DFT results

DD-r2SCANH predicts that MnRaTeO6 (#149) (at 4 GPa) has a largest local spin magnetic moment μ_spin of 2.930 μB.
DFT (LDA) predicts that ZrNbMnFe (F-43m) has a DOS within ~0.2 eV of EF of 0.542 states/eV per atom and an avg. Fermi velocity vF of 2.481 10⁵ m/s.
MS0 predicts that Al7PSb6 (I-4m2) has a calculated band-gap energy of 1.3 eV.
DFT (LDA) gives IrBaSiO6 (#149) a net spin moment of 0.1 μ_B/atom.
PBEsol+SOC predicts that Ni4Pt (#87) (+2.4% biaxial strain in the (001) plane) has a DOS within ~0.2 eV of EF of 1.596 states/eV per atom, a largest local spin magnetic moment μ_spin of 0.617 μB and a largest orbital moment magnitude on any atom of 0.105 μB.
PBEsol+DMFT predicts that TaVMg2N4 (#10) has a calculated band-gap energy of 0.0 eV.
PET-OMAD-S (machine-learned potential) predicts that Zn3MgSr4 (#139) has a ΔEf of -0.1 eV/atom.
mBEEF predicts that Ga5CoZr (#123) has a mean atomic volume of 16 A^3/atom.
rev-vdW-DF2 gives AuAgS2 (#12) (+0.75% biaxial strain in the (010) plane) a DOS within ~0.2 eV of EF of 0.117 states/eV per atom, an elastic strain energy of 0.358 meV/atom and an average in-plane stress (σxx + σyy)/2 (tensile > 0) of 0.474 GPa.
Measurements on unstrained Mn3Si (D0_3, Fm-3m) find an ordered moment of 1.72 μB (for Mn, 4.2 K, C site). v2-sregTM gives D03 Mn3Si (+1% uniaxial strain along [111]) a DOS within ~0.2 eV of EF of 0.551 states/eV per atom, an avg. Fermi velocity vF of 2.448 10⁵ m/s, a spin polarisation in the vicinity of the Fermi level of -62.61 % and a largest local spin magnetic moment μ_spin of 1.467 μB.
hybrid DFT (HSE06) gives In2Ga3P5 (Cm) (-2.4% uniaxial strain along [010]) a unit-cell parameter a of 13.22 angstrom, a length of lattice vector b of 3.879 angstrom, a lattice parameter c of 9.813 angstrom, a crystallographic density Dx of 4.471 g/cc, a nearest-neighbor distance averaged over all atoms of 2.394 angstrom and a shortest center-to-vertex distance in the P coordination polyhedron of 2.358 angstrom.
MACE-MPA-0 (machine-learned potential) predicts that IrCu4Ag (P3m1) has a mean atomic volume of 14 A^3/atom.